DFT results

When Zn8S4Se3Te (space group Pm) is calculated with PET-OMAD-S (machine-learned potential), the bulk modulus is 66 GPa. When tetragonal ordered Ta0.5Nb0.5Ru (space group P4/mmm) is calculated with PET-OMat-S (machine-learned potential), the shear modulus (Hill average) is 74.95 GPa, the Young's modulus (Hill average) is 202.4 GPa, the elastic constant C11 is 355.4 GPa, the elastic constant C12 is 148.8 GPa, the elastic constant C13 is 177.4 GPa and the elastic constant C33 is 310.8 GPa.